{"compound": "half-Heusler TiPtGe", "space_group": "F-43m", "system": "Ga on Ge's site", "method": "r2SCAN with HSE06 band edges", "acceptor level (-1/0) above Ev [eV]": 0.04, "acceptor level (-1/0) below Ec [eV]": 1.58}
{"compound": "YBiO₃", "space_group": "No. 161", "system": "interstitial H", "method": "r2SCAN with HSE06 band edges", "remark": "further charges may be stable", "transition level (-1/+1) above Ev [eV]": 2.95, "transition level (-1/+1) below Ec [eV]": 1.36}
{"compound": "Mg₂Al₂S₅", "space_group": "No. 164", "system": "interstitial H", "method": "DD-RSH-CAM", "transition level (-1/+1) above Ev [eV]": 1.92, "transition level (-1/+1) below Ec [eV]": 1.74}
{"compound": "garnet-type Ca₃Zn₃Te₂O₁₂", "system": "N-on-O substitution", "method": "HSE06 hybrid DFT", "donor level (0/+1) above Ev [eV]": 1.24, "donor level (0/+1) below Ec [eV]": 2.99, "acceptor level (-1/0) above Ev [eV]": 2.57, "acceptor level (-1/0) below Ec [eV]": 1.66}